Computed values

CdPbSSe (space group R3m) by PET-OMAD-S (machine-learned potential) → lowest Γ-point phonon frequency excluding acoustic modes (imaginary reported as negative) 65.16 cm^-1
Ba5P4 (space group Pnma) by B3LYP → computed E_gap 2.22 eV
Mo2Pt (space group R32) by DFT (PBEsol) → E_f -0.14 eV/atom
MgO2Zn (space group P3m1), (0001) in-plane biaxial strain of -1% by rigid-ion Morse (force field) (remark: without LO-TO splitting) → maximum zone-center phonon frequency (no LO-TO splitting) 646 cm^-1
AlRu3Si2W3 (space group P-62m), 8 GPa by LAK → density of states at the Fermi energy 0.702 states/eV per atom
N5Sc4Y (space group R-3m) by MACE-MPA-0 (machine-learned potential) → shear modulus (VRH average) 150.1 GPa, Hill-averaged Young's modulus 352.9 GPa, elastic modulus C11 380.1 GPa, elastic modulus C12 82.66 GPa, elastic modulus C13 75.33 GPa, elastic modulus C33 404.9 GPa
HfWMo2N4 (space group P2/m), +1.5% biaxial strain in the (100) plane by SevenNet-l3i5 (machine-learned potential) → volume per atom 10.7 Å^3/atom
AlF3 (space group Pm-3m), +3% strain along [001], no Poisson relaxation by DFT (PBEsol) → computed E_gap 7.25 eV; vs expt.: unstrained AlF3 (R-3c): band gap 11.0 eV (approximate value)